With GGA-PBEsol, we obtain for Zr12In2SnBi [Fm-3] a formation energy of -0.31 eV atom⁻¹.

With PBEsol+DMFT, we obtain for Al2Ti [Cmmm] a maximum PM-phase persistent d-shell moment of 0.121 μ_B, a max. instantaneous d moment of 1.651 μ_B and a quasi-particle mass in units of the bare band mass of 1.157.

Calculations on V2CrRh5 [Amm2] (Amm2 order with 100% unlike pairs) with OFR2 (remark: not the ground state) yield a net magnetic moment μ of 0.30 μB per atom.

With r²SCAN, we obtain for LuCu5 [F-43m] (remark: without LO-TO splitting) a highest-frequency Γ mode without LO–TO splitting of 326 cm-1.

With HSE, we obtain for Lu2SeSi [R-3m] a formation energy of -1.37 eV atom⁻¹.

With r²SCAN+D3(BJ), we obtain for C24H14N2O2S2 [P21/c] a formation energy of -0.09 eV atom⁻¹.

Calculations on GeMn4Te5 [R-3m] with r²SCAN (remark: not the ground state) yield an average volume per atom of 25.6 Å^3/atom.

Calculations on Al3CoNb2 [Cmmm] with DFT-LDA yield an average volume per atom of 14.5 Å^3/atom.

With SevenNet-l3i5 (machine-learned potential), we obtain for CdPb4S3Se2 [R3m] an incompressibility of 46 GPa.

Calculations on C10H10Br2N2Pd [C2/m] (-3% (100) biaxial strain) with r²SCAN+rVV10 (remark: doubtful) yield an electron effective mass of 1.96 m₀.

With HSE06+D3(BJ), we obtain for C6H2B2Cl2O4 [P-1] (at a pressure of 4 GPa) (remark: without LO-TO splitting) a highest-frequency Γ mode without LO–TO splitting of 3323 cm-1.

Calculations on Ag3In2 [P-3m1] with LAK (remark: doubtful: it includes the strain energy of another functional's geometry) yield a formation energy of 0.05 eV atom⁻¹.

Calculations on Be2CdHgTe4 [I-42m] with HSE yield a formation energy of -0.40 eV atom⁻¹.

With TPSS, we obtain for CuNi2Sb [P4/mmm] a density of states within about 0.2 eV of the Fermi energy of 0.744 states/eV per atom and an average Fermi velocity of 3.947 10⁵ m/s.

Calculations on Ca2CrNbO6 [C2/m] with MACE-MPA-0+D3(BJ) (machine-learned potential) yield a lowest zone-centre optic mode frequency (negative when imaginary) of 81.39 cm-1.

With r²SCAN, we obtain for Ga3In2P4Sb [R3m] (-3% uniaxial deformation along [11-20]) a mean ε_trans of 0.778 %.